DFT results

[r2SCAN+rVV10] a-InGaZnO₄ surface at a coverage of 6.9 OH/nm², band of the O-H stretch of hydrogen-bonded OH bonded to Ga and In (one mode per cell) at the reacting site after the step O-H* + O-AlCl2* → (O)2AlCl* + HCl (earlier: AlCl3 monomer binds at O-H and loses Cl as HCl), cell area 1.2 nm² (remark: such values missed their lab check in r2SCAN+rVV10; one small patch, and a learned potential made the glass; other bonds also changed, which the equation doesn't show; the product may have lower forms; rough for a hydrogen-bonded group): anharmonic wavenumber (Morse estimate) = 2614 cm-1
[r2SCAN+rVV10] α-cristobalite SiO₂(101) surface with 4.9 single silanol groups per nm², band of the O-H stretch of weakly hydrogen-bonded OH bonded to Hf and Si (one mode per cell) at the reacting site after the step B-O-H* + Hf(NMe2)4 → B-O-Hf(NMe2)3* + HNMe2 (earlier: BCl3 binds at O-H and loses Cl as HCl, then H2O replaces the grafted group's Cl with OH, releasing HCl (twice)), cell area 1.6 nm² (remark: such values missed their lab check in r2SCAN+rVV10; the product may have lower forms; rough for a hydrogen-bonded group): anharmonic wavenumber (Morse estimate) = 3384 cm-1
[r2SCAN+rVV10] hydroxylated m-ZrO₂(001) surface at a bridging OH coverage of 7.5 nm⁻², band of the O-H stretch of hydrogen-bonded OH bonded to two Zr (4 modes per cell), cell area 1.1 nm² (remark: such values missed their lab check in r2SCAN+rVV10; rough for a hydrogen-bonded group): anharmonic wavenumber (Morse estimate) = 3323 cm-1
[r2SCAN+rVV10] β-Si3N4(0001) with 6.0 NH2 and 6.0 NH per nm², band of the N-H stretch of hydrogen-bonded NH2 bonded to Si (the higher in wavenumber of 2 such; one mode per cell) at the reacting site before the step N-Hf(NH2)(NMe2)2* + NH3 → N-Hf(NH2)2(NMe2)* + HNMe2 (earlier: Hf(NMe2)4 binds at N-H and loses NMe2 as HNMe2, then NH3 replaces the grafted group's NMe2 with NH2, releasing HNMe2), 1.5 nm² cell (remark: such values missed their lab check in r2SCAN+rVV10; rough for a hydrogen-bonded group): anharmonic wavenumber (Morse estimate) = 3390 cm-1
[r2SCAN+rVV10] AlN(101̄0) slab with a single H adsorbed on every top-layer N and a single OH on every top-layer Al, band of the O-H stretch of weakly hydrogen-bonded OH bonded to Al (one mode per cell) at the reacting site after the step O-H* + SiMe3(NMe2) → O-SiMe3* + HNMe2, cell area 0.9 nm² (remark: the product may have lower forms; rough for a hydrogen-bonded group): anharmonic wavenumber (Morse estimate) = 3624 cm-1
[r2SCAN+rVV10] hydroxylated m-HfO₂(001) surface at a bridging OH coverage of 7.6 nm⁻², band of the O-H stretch of hydrogen-bonded OH bonded to two Hf (the higher in wavenumber of 2 such; one mode per cell) at the reacting site before the step O-H* + O-HfCl3* → (O)2HfCl2* + HCl (earlier: HfCl4 binds at O-H and loses Cl as HCl; one surface proton had also moved), cell area 1.1 nm² (remark: such values missed their lab check in r2SCAN+rVV10; rough for a hydrogen-bonded group): anharmonic wavenumber (Morse estimate) = 3341 cm-1
[r2SCAN+rVV10] surface-hydroxylated α-Al₂O₃(0001) with bridge-bonded OH at an areal density of 15.3 nm⁻², band of the O-H stretch of hydrogen-bonded OH bonded to two Al (one mode per cell) at the reacting site before the step Ru(dmbd)(CO)3 → Ru(dmbd)(CO)2* + CO (dmbd = 2,3-dimethylbutadiene), cell area 1.4 nm² (remark: such values missed their lab check in r2SCAN+rVV10; rough for a hydrogen-bonded group): anharmonic wavenumber (Morse estimate) = 3375 cm-1